PBEsol on HSE06 geometries predicts that the Mn interstitial in silicon (charge +2, spin 5/2, about Td symmetry, nucleus: Si with 4 Si at 2.35 to 2.36 Å, 4.54 Å from the atom with the most spin, mean of 12 alike) has a N↑ − N↓ in the atom's Voronoi cell of 0.010 electrons.